DFT results

At the r2SCAN+rVV10 level, the perovskite modification of CaTiO3 (epitaxial (001) film, +1% in-plane biaxial strain, P1 symmetry, axes a_pc ≤ b_pc) (remark: this method missed its lab check; functionals disagree on how polar it is; the cell is polar, so this may be a frozen ferroelectric's response; r2SCAN+rVV10 missed a lab check of how strain shifts anatase's soft mode) shows a soft-mode frequency along a of 72 cm-1, a soft-mode frequency along b of 72 cm-1, a soft-mode frequency along c of 119 cm-1, a soft-mode share of the ionic permittivity along a of 0.56, a soft-mode share of the ionic permittivity along b of 0.73 and a soft-mode share of the ionic permittivity along c of 0.50. According to GGA-PBEsol, the perovskite modification of CaHfO3 (orthorhombic Pnma film, (001) epitaxy, isotropic in-plane strain 0%, pseudocubic axes b ≥ a) (remark: the same calculation in r2SCAN+rVV10 missed its lab check; functionals give different space groups; r2SCAN+rVV10 missed a lab check of how strain shifts anatase's soft mode) has a soft-mode frequency along a of 181 cm-1, a soft-mode frequency along b of 85 cm-1, a soft-mode frequency along c of 181 cm-1, a soft-mode share of the ionic permittivity along a of 0.26, a soft-mode share of the ionic permittivity along b of 0.29 and a soft-mode share of the ionic permittivity along c of 0.26. At the GGA-PBEsol level, a (111)-oriented SrTiO3/CaTiO3 perovskite superlattice (3 and 1 cation planes in turn, stress-free, space group R3, pseudocubic axes a ≤ b ≤ c) (remark: the same calculation in r2SCAN+rVV10 missed its lab check; functionals disagree on how polar it is; the cell is polar, so this may be a frozen ferroelectric's response; omits the quantum motion that keeps real SrTiO3 non-polar) shows a soft-mode frequency along a of 56 cm-1, a soft-mode frequency along b of 54 cm-1, a soft-mode frequency along c of 54 cm-1, a soft-mode share of the ionic permittivity along a of 0.22, a soft-mode share of the ionic permittivity along b of 0.22 and a soft-mode share of the ionic permittivity along c of 0.15. At the GGA-PBEsol level, anatase-phase TiO2 with 1 Ti replaced by In and 1 O replaced by F in a cell of 8 formula units (lowest arrangement found, stress-free, space group Cmm2, the ideal anatase cell's axes a ≤ b) (remark: the same calculation in r2SCAN+rVV10 missed its lab check) shows a soft-mode frequency along a of 246 cm-1, a soft-mode frequency along b of 104 cm-1, a soft-mode frequency along c of 337 cm-1, a soft-mode share of the ionic permittivity along a of 0.39, a soft-mode share of the ionic permittivity along b of 0.32 and a soft-mode share of the ionic permittivity along c of 0.55. According to DFT-LDA, TiO2 (anatase, 8 f.u.) with Ti partially replaced by 1 La and 1 Sb (stress-free P1 structure, lowest-energy arrangement identified, parent anatase axes, a ≤ b) (remark: the same calculation in r2SCAN+rVV10 missed its lab check; the cell is polar, so this may be a frozen ferroelectric's response) has a soft-mode frequency along a of 247 cm-1, a soft-mode frequency along b of 37 cm-1, a soft-mode frequency along c of 243 cm-1, a soft-mode share of the ionic permittivity along a of 0.14, a soft-mode share of the ionic permittivity along b of 0.31 and a soft-mode share of the ionic permittivity along c of 0.11. At the GGA-PBEsol level, a rutile TiO2/SnO2 (110) superlattice (3 and 1 cation planes in turn, stress-free, space group P1, the ideal rutile cell's axes a ≤ b) (remark: the same calculation in r2SCAN+rVV10 missed its lab check; the rutile cell can't hold a distortion that may lower it; the cell is polar, so this may be a frozen ferroelectric's response; undoped rutile TiO2 comes out much too soft) shows a soft-mode frequency along a of 53 cm-1, a soft-mode frequency along b of 53 cm-1, a soft-mode frequency along c of 53 cm-1, a soft-mode share of the ionic permittivity along a of 0.14, a soft-mode share of the ionic permittivity along b of 0.13 and a soft-mode share of the ionic permittivity along c of 0.60. According to DFT-LDA, the perovskite modification of SrTiO3 ((001) film clamped to the lattice of SrNbO3, space group Ima2, pseudocubic axes a ≤ b) (remark: the same calculation in r2SCAN+rVV10 missed its lab check; the cell is polar, so this may be a frozen ferroelectric's response; r2SCAN+rVV10 missed a lab check of how strain shifts anatase's soft mode; omits the quantum motion that keeps real SrTiO3 non-polar) has a soft-mode frequency along a of 68 cm-1, a soft-mode frequency along b of 68 cm-1, a soft-mode frequency along c of 79 cm-1, a soft-mode share of the ionic permittivity along a of 0.25, a soft-mode share of the ionic permittivity along b of 0.25 and a soft-mode share of the ionic permittivity along c of 0.13. At the DFT-LDA level, perovskite SrTiO3 with 1 Bi for Sr and 1 Li for Sr in 8 formula units (lowest arrangement found, stress-free, space group Pmm2, pseudocubic axes a ≤ b ≤ c) (remark: the same calculation in r2SCAN+rVV10 missed its lab check; the cell is polar, so this may be a frozen ferroelectric's response; its symmetry isn't settled; omits the quantum motion that keeps real SrTiO3 non-polar) shows a soft-mode frequency along a of -9 cm-1, a soft-mode frequency along b of 64 cm-1, a soft-mode frequency along c of 39 cm-1, a soft-mode share of the ionic permittivity along a of 0.92, a soft-mode share of the ionic permittivity along b of 0.16 and a soft-mode share of the ionic permittivity along c of 0.50. According to r2SCAN+rVV10, anatase-type TiO2 with 3 Ga on the Ti sublattice and 1 Ga in interstitial positions per 12 formula units (stress-free P1 structure, lowest-energy arrangement identified, parent anatase axes, a ≤ b) (remark: this method missed its lab check) has a soft-mode frequency along a of 83 cm-1, a soft-mode frequency along b of 256 cm-1, a soft-mode frequency along c of 307 cm-1, a soft-mode share of the ionic permittivity along a of 0.21, a soft-mode share of the ionic permittivity along b of 0.18 and a soft-mode share of the ionic permittivity along c of 0.14. According to GGA-PBEsol, BaTiO3 (perovskite, 8 f.u. cell, 2 Ca in place of Ba) (single SQS realization in space group P4mm, no external stress, a ≤ b ≤ c in the pseudocubic frame) (remark: the same calculation in r2SCAN+rVV10 missed its lab check; the perovskite cell's tilts and polarity may come from its cation order; the cell is polar, so this may be a frozen ferroelectric's response) has a soft-mode frequency along a of 72 cm-1, a soft-mode frequency along b of 72 cm-1, a soft-mode frequency along c of 164 cm-1, a soft-mode share of the ionic permittivity along a of 0.98, a soft-mode share of the ionic permittivity along b of 0.98 and a soft-mode share of the ionic permittivity along c of 0.42. According to GGA-PBEsol, SrTiO3 (perovskite, 8 f.u. cell, 4 Ca in place of Sr) (Pmm2 structure, single quasi-random cell, no applied stress, pseudo-cubic axes a, b, c from shortest to longest) (remark: the same calculation in r2SCAN+rVV10 missed its lab check; the perovskite cell's tilts and polarity may come from its cation order; the cell is polar, so this may be a frozen ferroelectric's response; omits the quantum motion that keeps real SrTiO3 non-polar) has a soft-mode frequency along a of 100 cm-1, a soft-mode frequency along b of 42 cm-1, a soft-mode frequency along c of 53 cm-1, a soft-mode share of the ionic permittivity along a of 0.34, a soft-mode share of the ionic permittivity along b of 0.79 and a soft-mode share of the ionic permittivity along c of 0.11. According to DFT-LDA, anatase-phase TiO2 with 1 Y substituted for Ti and 1 H inserted interstitially in a cell of 8 formula units (stress-free P1 structure, lowest-energy arrangement identified, parent anatase axes, a ≤ b) (remark: the same calculation in r2SCAN+rVV10 missed its lab check; the cell is polar, so this may be a frozen ferroelectric's response) has a soft-mode frequency along a of 270 cm-1, a soft-mode frequency along b of 127 cm-1, a soft-mode frequency along c of 358 cm-1, a soft-mode share of the ionic permittivity along a of 0.28, a soft-mode share of the ionic permittivity along b of 0.22 and a soft-mode share of the ionic permittivity along c of 0.22. According to GGA-PBEsol, anatase TiO2 with 2 Nd for Ti and 1 O vacancy in 8 formula units (lowest arrangement found, stress-free, space group P1, the ideal anatase cell's axes a ≤ b) (remark: the same calculation in r2SCAN+rVV10 missed its lab check; the anatase cell is probably only metastable; the anatase cell is partly reconstructed) has a soft-mode frequency along a of 214 cm-1, a soft-mode frequency along b of 188 cm-1, a soft-mode frequency along c of 578 cm-1, a soft-mode share of the ionic permittivity along a of 0.13, a soft-mode share of the ionic permittivity along b of 0.15 and a soft-mode share of the ionic permittivity along c of 0.12. At the DFT-LDA level, anatase-phase TiO2 ((001) film strained 50% of the way to the lattice of SrVO3, space group I41/amd, the ideal anatase cell's axes a ≤ b) (remark: the same calculation in r2SCAN+rVV10 missed its lab check; r2SCAN+rVV10 missed a lab check of how strain shifts anatase's soft mode) shows a soft-mode frequency along a of 233 cm-1, a soft-mode frequency along b of 233 cm-1, a soft-mode frequency along c of 350 cm-1, a soft-mode share of the ionic permittivity along a of 0.80, a soft-mode share of the ionic permittivity along b of 0.80 and a soft-mode share of the ionic permittivity along c of 1. According to r2SCAN+rVV10, Be-doped rock-salt MgO (4 Be replacing Mg in 16 formula units) (lowest arrangement found, stress-free, space group Pmn21, pseudocubic axes a ≤ b ≤ c) (remark: this method missed its lab check) has a soft-mode frequency along a of 355 cm-1, a soft-mode frequency along b of 355 cm-1, a soft-mode frequency along c of 335 cm-1, a soft-mode share of the ionic permittivity along a of 0.10, a soft-mode share of the ionic permittivity along b of 0.10 and a soft-mode share of the ionic permittivity along c of 0.16. According to r2SCAN+rVV10, the perovskite modification of AgTaO3 (R-3c phase, no external stress, a ≤ b ≤ c in pseudocubic notation) (remark: this method missed its lab check; the soft mode is very sensitive to the pseudopotentials) has a soft-mode frequency along a of 67 cm-1, a soft-mode frequency along b of 67 cm-1, a soft-mode frequency along c of 67 cm-1, a soft-mode share of the ionic permittivity along a of 0.33, a soft-mode share of the ionic permittivity along b of 0.33 and a soft-mode share of the ionic permittivity along c of 0.11. At the r2SCAN+rVV10 level, SrHfO3 (perovskite, 8 f.u.) with N-for-O substitution (×2) and O vacancy (×1) (lowest-energy config. found, stress = 0, SG P1, pseudocubic a ≤ b ≤ c) (remark: this method missed its lab check) shows a soft-mode frequency along a of 253 cm-1, a soft-mode frequency along b of 198 cm-1, a soft-mode frequency along c of 251 cm-1, a soft-mode share of the ionic permittivity along a of 0.14, a soft-mode share of the ionic permittivity along b of 0.17 and a soft-mode share of the ionic permittivity along c of 0.10. At the GGA-PBEsol level, Ruddlesden-Popper Sr3Hf2O7 ((001) film at -2% biaxial strain, space group C2/c, the ideal Ruddlesden-Popper cell's axes a ≤ b) (remark: the same calculation in r2SCAN+rVV10 missed its lab check; r2SCAN+rVV10 missed a lab check of how strain shifts anatase's soft mode) shows a soft-mode frequency along a of 101 cm-1, a soft-mode frequency along b of 101 cm-1, a soft-mode frequency along c of 249 cm-1, a soft-mode share of the ionic permittivity along a of 0.31, a soft-mode share of the ionic permittivity along b of 0.31 and a soft-mode share of the ionic permittivity along c of 0.37. According to DFT-LDA, perovskite LaLuO3 ((001) film at +3% biaxial strain, space group P21/m, pseudocubic axes a ≤ b) (remark: the same calculation in r2SCAN+rVV10 missed its lab check; r2SCAN+rVV10 missed a lab check of how strain shifts anatase's soft mode) has a soft-mode frequency along a of 75 cm-1, a soft-mode frequency along b of 69 cm-1, a soft-mode frequency along c of 126 cm-1, a soft-mode share of the ionic permittivity along a of 0.18, a soft-mode share of the ionic permittivity along b of 0.33 and a soft-mode share of the ionic permittivity along c of 0.16. According to GGA-PBEsol, anatase-phase TiO2 with 1 In substituted for Ti and 1 Li inserted interstitially in a cell of 8 formula units (lowest-energy arrangement identified, unstressed, Cm, a ≤ b in the ideal anatase setting) (remark: the same calculation in r2SCAN+rVV10 missed its lab check; the cell is polar, so this may be a frozen ferroelectric's response) has a soft-mode frequency along a of 111 cm-1, a soft-mode frequency along b of 31 cm-1, a soft-mode frequency along c of 115 cm-1, a soft-mode share of the ionic permittivity along a of 0.13, a soft-mode share of the ionic permittivity along b of 0.70 and a soft-mode share of the ionic permittivity along c of 0.12. According to DFT-LDA, SrTiO3 (perovskite, 8 f.u. cell, 1 Ca in place of Sr) (P-4m2 phase, no external stress, a ≤ b ≤ c in pseudocubic notation) (remark: the same calculation in r2SCAN+rVV10 missed its lab check; functionals disagree on whether it's polar; omits the quantum motion that keeps real SrTiO3 non-polar) has a soft-mode frequency along a of 41 cm-1, a soft-mode frequency along b of 41 cm-1, a soft-mode frequency along c of 86 cm-1, a soft-mode share of the ionic permittivity along a of 0.80, a soft-mode share of the ionic permittivity along b of 0.80 and a soft-mode share of the ionic permittivity along c of 0.86. At the GGA-PBEsol level, the perovskite modification of BaTiO3 (+2% biaxial strain in the (001) film plane, Amm2 symmetry, axes of the pseudocubic cell with a ≤ b) (remark: the same calculation in r2SCAN+rVV10 missed its lab check; the cell is polar, so this may be a frozen ferroelectric's response; r2SCAN+rVV10 missed a lab check of how strain shifts anatase's soft mode) shows a soft-mode frequency along a of 151 cm-1, a soft-mode frequency along b of 151 cm-1, a soft-mode frequency along c of 136 cm-1, a soft-mode share of the ionic permittivity along a of 0.23, a soft-mode share of the ionic permittivity along b of 0.24 and a soft-mode share of the ionic permittivity along c of 0.99. According to DFT-LDA, perovskite NaTaO3 (stress-free, space group Pnma, pseudocubic axes a ≤ b ≤ c) (remark: the same calculation in r2SCAN+rVV10 missed its lab check; the soft mode is very sensitive to the pseudopotentials) has a soft-mode frequency along a of 100 cm-1, a soft-mode frequency along b of 100 cm-1, a soft-mode frequency along c of 111 cm-1, a soft-mode share of the ionic permittivity along a of 0.43, a soft-mode share of the ionic permittivity along b of 0.43 and a soft-mode share of the ionic permittivity along c of 0.84. According to DFT-LDA, anatase-phase TiO2 with 2 Ti replaced by P and 2 O replaced by N in a cell of 8 formula units (stress-free P21 structure, lowest-energy arrangement identified, parent anatase axes, a ≤ b) (remark: the same calculation in r2SCAN+rVV10 missed its lab check) has a soft-mode frequency along a of 436 cm-1, a soft-mode frequency along b of 436 cm-1, a soft-mode frequency along c of 427 cm-1, a soft-mode share of the ionic permittivity along a of 0.15, a soft-mode share of the ionic permittivity along b of 0.15 and a soft-mode share of the ionic permittivity along c of 0.22.